formula & symmetry & system & measured & method & result \\
\hline
SrMgAg2In2 & P-3m1 & - & - & DFT-r2SCAN & electronic density of states near the Fermi level (within about 0.2 eV) 0.395 states/eV per atom \\
Mg2CoZn2Hg & C2/m & in the unit cell of Mg2CoZn2Cu & - & r2SCAN+rVV10 & electronic density of states near the Fermi level (within about 0.2 eV) 0.417 states/eV per atom \\
HfIrCu & Cmcm & ε_biax = +1.6% in the (010) plane, all other strains zero & - & AM05 & electronic density of states near the Fermi level (within about 0.2 eV) 0.588 states/eV per atom; E_strain 10.65 meV atom⁻¹; avg. in-plane stress (+ = tension) 6.804 GPa \\
YIrPO & P4/nmm & - & - & rSCAN & electronic density of states near the Fermi level (within about 0.2 eV) 0.217 states/eV per atom \\
Fe2Co & I4/mmm & pressure: 4 GPa & - & r2SCAN+rVV10 & electronic density of states near the Fermi level (within about 0.2 eV) 0.363 states/eV per atom; mean Fermi speed 5.878 10⁵ m/s; spin polarization P close to the Fermi level -23.35 %; maximum spin magnetic moment on a single atom 2.904 μ_B \\
NbWGeC3 & P3m1 & - & - & DFT-PBEsol & electronic density of states near the Fermi level (within about 0.2 eV) 0.426 states/eV per atom; G_Hill 75.56 GPa; VRH-averaged elastic modulus E 202.5 GPa; C11 338.3 GPa; C12 124.7 GPa; C13 144.1 GPa \\
Mg5Au & P4/mmm & in the unit cell of Mg5Ni & - & DFT-PBEsol & electronic density of states near the Fermi level (within about 0.2 eV) 0.378 states/eV per atom; directionally averaged bare plasma frequency 7.603 eV; ħω_p,ab 7.714 eV; c-axis Drude plasma frequency 7.377 eV; orientationally averaged ρλ figure of merit 9.572 10⁻¹⁶ Ω m²; in-plane ρλ product 9.223 10⁻¹⁶ Ω m² \\
VN2S6 & R3 & - & - & SOGGA11 & electronic density of states near the Fermi level (within about 0.2 eV) 0.392 states/eV per atom \\
CaAg2In & Fm-3m & - & - & r2SCAN-L & electronic density of states near the Fermi level (within about 0.2 eV) 0.439 states/eV per atom; mean Fermi speed 8.007 10⁵ m/s \\
CaAuAg & Imm2 & - & - & LDA (VWN) & electronic density of states near the Fermi level (within about 0.2 eV) 0.346 states/eV per atom \\
HfTiZnIn & P4mm & - & - & TPSS & electronic density of states near the Fermi level (within about 0.2 eV) 0.938 states/eV per atom; mean Fermi speed 2.706 10⁵ m/s \\
Ta2W2Ru & C2/m & - & - & HSE03+SOC & electronic density of states near the Fermi level (within about 0.2 eV) 0.603 states/eV per atom \\
TaRu4CN4 & P3m1 & in the unit cell of TaMo4CN4 & - & AM05 & electronic density of states near the Fermi level (within about 0.2 eV) 0.798 states/eV per atom \\
Ti2PtIn & P4/mmm & - & - & DFT-PBEsol & electronic density of states near the Fermi level (within about 0.2 eV) 1.113 states/eV per atom; mean Fermi speed 3.421 10⁵ m/s; G_Hill 50.95 GPa; VRH-averaged elastic modulus E 137.8 GPa; C11 189.4 GPa; C12 140.1 GPa \\
Zr3NiAuCuAl3 & P-6 & - & - & AM05 & electronic density of states near the Fermi level (within about 0.2 eV) 0.488 states/eV per atom \\
A15 Fe & Pm-3n & - & Fe (γ (fcc)): ordered moment = 0.7 μB (for Fe, precipitates in fcc copper, 1.5-4.6 K, neutron diffraction) & DFT-r2SCAN & electronic density of states near the Fermi level (within about 0.2 eV) 0.765 states/eV per atom; spin polarization P close to the Fermi level -67.77 %; maximum spin magnetic moment on a single atom 2.819 μ_B \\
Ca3InO & Pm-3m & pressure: 4 GPa & - & WC & electronic density of states near the Fermi level (within about 0.2 eV) 0.738 states/eV per atom \\
A15 V3Pt & Pm-3n & - & - & HISS & electronic density of states near the Fermi level (within about 0.2 eV) 0.817 states/eV per atom \\
GaSb3STe5 & R3m & pressure: 4 GPa & - & DFT-HSE06 & electronic density of states near the Fermi level (within about 0.2 eV) 0.076 states/eV per atom \\
GaInSb2Te6 & Imm2 & - & - & DFT-HSE06 & electronic density of states near the Fermi level (within about 0.2 eV) 0.339 states/eV per atom \\
MgPtPdSn & Pmmm & - & - & DFT-PBEsol & electronic density of states near the Fermi level (within about 0.2 eV) 0.364 states/eV per atom; mean Fermi speed 8.339 10⁵ m/s; G_Hill 37.05 GPa; VRH-averaged elastic modulus E 102.1 GPa; directionally averaged bare plasma frequency 7.025 eV; orientationally averaged ρλ figure of merit 9.739 10⁻¹⁶ Ω m² \\
CaPd3Au2 & P6/mmm & - & - & HISS & electronic density of states near the Fermi level (within about 0.2 eV) 0.274 states/eV per atom \\
Ni2AgSn & P63/mmc & in the unit cell of Ni2InSn & - & HSEsol & electronic density of states near the Fermi level (within about 0.2 eV) 0.457 states/eV per atom \\
TiNbCAs & P-6m2 & - & - & DFT-r2SCAN & electronic density of states near the Fermi level (within about 0.2 eV) 0.261 states/eV per atom \\